Simulation summary

Compound, Space group, System, measured, Theory, Work function [eV]
ScVSi2 (100) surface, "Pmn21, no. 31", 7.2 Å thick film, -, DFT (PBEsol), 3.96
fcc Cu (001) surface, -, 8.9 Å thick film, "work function = 4.6 eV (single crystal, (001) face)", DFT (PBE), 4.32